monoclinic TlAcO3 (P21/m) was studied in r2SCAN, where its mass per unit volume equals 8.15 g/cm3, its signed distance to the hull of all other phases (positive above) equals 31 meV/atom and its cohesive energy of the solid equals 5.02 eV per atom.
Within r2SCAN, tetragonal K2MgTiSi2 (P-4m2) is found to have a mass per unit volume of 2.13 g/cm3, a signed distance to the hull of all other phases (positive above) of 180 meV/atom and a cohesive energy of the solid of 3.07 eV per atom.
tetragonal Cs4TeI2 (I4/mmm) was studied in r2SCAN+rVV10, where its mass per unit volume equals 4.14 g/cm3, its signed distance to the hull of all other phases (positive above) equals 39 meV/atom and its cohesive energy of the solid equals 2.75 eV per atom.
Within r2SCAN, rhombohedral Mg2Hf3N5 (R-3m) is found to have a mass per unit volume of 9.66 g/cm3, a signed distance to the hull of all other phases (positive above) of 26 meV/atom, a cohesive energy of the solid of 6.40 eV per atom and a D(EF) of 0.09 per eV per atom.
Within r2SCAN+rVV10, cubic ordered ZnTe0.25Se0.75 (P-43m) is found to have a mass per unit volume of 5.46 g/cm3, a signed distance to the hull of all other phases (positive above) of 20 meV/atom and a cohesive energy of the solid of 2.90 eV per atom.
trigonal AlTiCl6 (P-31m) was studied in r2SCAN+U+rVV10, where its mass per unit volume equals 2.47 g/cm3 and its signed distance to the hull of all other phases (positive above) equals 59 meV/atom.
Within r2SCAN+rVV10, tetragonal YThN2 (I41/amd) is found to have a mass per unit volume of 9.07 g/cm3, a signed distance to the hull of all other phases (positive above) of 25 meV/atom, a cohesive energy of the solid of 6.94 eV per atom and a D(EF) of 0.27 per eV per atom.
tetragonal CdBe4Se5 (I-4m2) was studied in r2SCAN+rVV10, where its mass per unit volume equals 4.73 g/cm3, its signed distance to the hull of all other phases (positive above) equals 43 meV/atom and its cohesive energy of the solid equals 3.89 eV per atom.
rhombohedral Sn2AsS (R-3m) was studied in PBEsol, where its mass per unit volume equals 6.14 g/cm3, its signed distance to the hull of all other phases (positive above) equals 66 meV/atom and its D(EF) equals 0.56 per eV per atom.
Within r2SCAN, orthorhombic ordered Sn0.5Si0.5O2 (Cmcm) is found to have a mass per unit volume of 4.96 g/cm3, a signed distance to the hull of all other phases (positive above) of 118 meV/atom and a cohesive energy of the solid of 5.54 eV per atom.
Within rev-vdW-DF2, orthorhombic GeSe (Cmcm) is found to have a mass per unit volume of 5.55 g/cm3 and a signed distance to the hull of all other phases (positive above) of 11 meV/atom. In experiments on GeSe (orthorhombic, Pnma), the density is 5.6 g/cm³ (298 K).
Within r2SCAN, tetragonal MnSn2 (I4/mcm) is found to have a mass per unit volume of 7.68 g/cm3, a cohesive energy of the solid of 3.23 eV per atom and a D(EF) of 0.36 per eV per atom.
Ta4CoSi (Cmmm) was studied in r2SCAN, where its mass per unit volume equals 14.30 g/cm3, its cohesive energy of the solid equals 7.26 eV per atom and its D(EF) equals 0.67 per eV per atom.
cubic Sr3Cr2Si3O12 (Ia-3d) was studied in r2SCAN+U, where its mass per unit volume equals 4.58 g/cm3 and its signed distance to the hull of all other phases (positive above) equals 42 meV/atom.
Mg11Zn(NO3)2(OH)14F8 (P1) was studied in r2SCAN+rVV10, where its mass per unit volume equals 2.58 g/cm3, its signed distance to the hull of all other phases (positive above) equals 15 meV/atom and its cohesive energy of the solid equals 4.41 eV per atom.
GaAl2BO6 (Pnma) was studied in r2SCAN, where its mass per unit volume equals 4.47 g/cm3, its signed distance to the hull of all other phases (positive above) equals 13 meV/atom and its cohesive energy of the solid equals 6.15 eV per atom.
Within r2SCAN, Hf4C3S (P63/mmc) is found to have a mass per unit volume of 11.85 g/cm3, a signed distance to the hull of all other phases (positive above) of 14 meV/atom, a cohesive energy of the solid of 7.68 eV per atom and a D(EF) of 0.22 per eV per atom.
Within r2SCAN+rVV10, rhombohedral ordered Au3Sn3.5Si1.5P6 (R3) is found to have a mass per unit volume of 6.99 g/cm3, a signed distance to the hull of all other phases (positive above) of 41 meV/atom and a cohesive energy of the solid of 3.82 eV per atom.
Within r2SCAN+U+rVV10, orthorhombic Cu2BeO3 (Pmmn) is found to have a mass per unit volume of 5.36 g/cm3 and a signed distance to the hull of all other phases (positive above) of 237 meV/atom.
Within r2SCAN, cubic Y4SiSe3 (Pm-3m) is found to have a mass per unit volume of 5.33 g/cm3, a signed distance to the hull of all other phases (positive above) of 19 meV/atom, a cohesive energy of the solid of 5.41 eV per atom and a D(EF) of 0.32 per eV per atom.
Within r2SCAN, tetragonal CaMgAg5 (I-4m2) is found to have a mass per unit volume of 7.24 g/cm3, a signed distance to the hull of all other phases (positive above) of 2 meV/atom, a cohesive energy of the solid of 2.79 eV per atom and a D(EF) of 0.31 per eV per atom.
Mg3Cd5SbN (Cm) was studied in r2SCAN, where its mass per unit volume equals 6.67 g/cm3, its signed distance to the hull of all other phases (positive above) equals 35 meV/atom, its cohesive energy of the solid equals 2.12 eV per atom and its D(EF) equals 0.17 per eV per atom.
trigonal Re3CO (P-3m1) was studied in r2SCAN, where its mass per unit volume equals 16.32 g/cm3, its signed distance to the hull of all other phases (positive above) equals 95 meV/atom, its cohesive energy of the solid equals 7.07 eV per atom and its D(EF) equals 0.29 per eV per atom.
Within PBEsol, hexagonal Nb4BAs3 (P63/mmc) is found to have a mass per unit volume of 7.96 g/cm3, a signed distance to the hull of all other phases (positive above) of 23 meV/atom and a D(EF) of 0.27 per eV per atom.
Within r2SCAN, Ni3Pt7 (C2/m) is found to have a mass per unit volume of 18.15 g/cm3, a signed distance to the hull of all other phases (positive above) of 22 meV/atom, a cohesive energy of the solid of 5.47 eV per atom and a D(EF) of 0.99 per eV per atom.
Within r2SCAN+rVV10, Sn2SeS (Pmc21) is found to have a mass per unit volume of 5.57 g/cm3, a signed distance to the hull of all other phases (positive above) of 5 meV/atom and a cohesive energy of the solid of 3.67 eV per atom.
Os2O3Br4 (Pmmm) was studied in vdW-DF-cx, where its mass per unit volume equals 6.72 g/cm3, its signed distance to the hull of all other phases (positive above) equals 5 meV/atom and its D(EF) equals 0.67 per eV per atom.
Within r2SCAN, trigonal Li2V3Se4 (P-3m1) is found to have a mass per unit volume of 4.93 g/cm3, a signed distance to the hull of all other phases (positive above) of 52 meV/atom and a cohesive energy of the solid of 4.16 eV per atom.
Within r2SCAN, rhombohedral HfW6O12 (R-3) is found to have a mass per unit volume of 10.37 g/cm3, a cohesive energy of the solid of 6.78 eV per atom and a D(EF) of 0.045 per eV per atom.
orthorhombic ThCu5Sn (Pnma) was studied in r2SCAN+rVV10, where its mass per unit volume equals 10.14 g/cm3, its signed distance to the hull of all other phases (positive above) equals -1 meV/atom, its cohesive energy of the solid equals 4.60 eV per atom and its D(EF) equals 0.29 per eV per atom.
monoclinic Cu3SnP7 (P21/m) was studied in r2SCAN, where its mass per unit volume equals 4.50 g/cm3, its signed distance to the hull of all other phases (positive above) equals 18 meV/atom and its cohesive energy of the solid equals 3.67 eV per atom.
orthorhombic ordered W0.25Mo0.75Re (Pmm2) was studied in r2SCAN, where its mass per unit volume equals 16.47 g/cm3, its signed distance to the hull of all other phases (positive above) equals 47 meV/atom, its cohesive energy of the solid equals 6.85 eV per atom and its D(EF) equals 0.89 per eV per atom.